Calculated properties

When an O atom (neighbours In at 2.07 Å (which has 5 O), In at 2.13 Å (6 O), In at 2.18 Å (6 O); 2.93 Å from the defect) at an O vacancy (charge +1; the missing O was bonded to 3 In and 1 Ga; nearest metals Ga at 1.8 Å, In at 2.3 Å, In at 2.5 Å, In at 2.7 Å and Ga at 3.3 Å) in low-density a-InGaZnO4 model with ρ = 5.53 g·cm⁻³ is calculated with LAK on r²SCAN geometries (remark: a learned potential made the glass; this form is never the stable one in HSE06), the s-orbital spin population in the atom's PAW sphere is 0.008 electrons and the p component of the local spin magnetization in the PAW sphere is 0.057 electrons.